With r²SCAN+rVV10, we obtain for Pd2CrTe6 (palladium chromium telluride) in C2/m, monoclinic a Pd–Te nearest-neighbor distance of 2.67 angstrom and a Cr–Te nearest-neighbor distance of 2.71 angstrom. With DFT-r2SCAN, we obtain for the Pt-Ga-Al compound Pt5Ga2Al in Pbam, orthorhombic a CIELAB lightness of 81, a CIE a* of 2, a b* coordinate in CIELAB colour space of 5 and a CIELAB chroma C* of 5. Calculations on Rb4NiAs2 (rubidium nickel arsenide) in R-3m, rhombohedral with r²SCAN+rVV10 yield an electron effective mass m* of 2.70 m_0. Calculations on the La-Rh-Pt compound La4RhPt3 in Pmm2, orthorhombic with DFT-r2SCAN yield a density of electronic states at εF of 0.67 per eV per atom. Calculations on CrGe2 in Pnma with DFT-r2SCAN (remark: metallic, and in good metals electrons carry most of the heat) yield a ratio of bulk to shear moduli (K/G) of 1.01, a longitudinal sound velocity of 5.08 km s⁻¹, a shear sound velocity of 3.32 km s⁻¹, an average speed of sound of 3.64 km s⁻¹, a Debye characteristic temperature of 434 K and a minimum phonon thermal conductivity of 1.0 W m-1 K-1. Calculations on CaCu3Pt4O12 in Im-3 with DFT-r2SCAN yield an EFG Vzz (Ca) of -0.008 ×10²¹ V/m², an EFG asymmetry (Ca) of 0.30, a size of the Ca NMR quadrupolar coupling CQ of 0.0079 MHz, a highest Ca NQR frequency of 0.0017 MHz, an EFG Vzz (Cu) of -4.47 ×10²¹ V/m² and an EFG asymmetry (Cu) of 0.46. Calculations on BrGdI2 in C2/m, monoclinic with r²SCAN+rVV10 shifted to the HSE06 gap yield a refractive index extrapolated to infinite wavelength of 1.96, an ε∞ of 3.84, a 589 nm refractive index of 2.02, a Δn (long-wavelength limit) of 0.066, a birefringence (λ = 589 nm) of 0.079 and a νd of 21. Calculations on the Mg-Sn-Bi compound Mg4SnBi in C2/c, monoclinic with DFT-r2SCAN yield a D(EF) with spin-orbit interaction of 0.30 per eV per atom.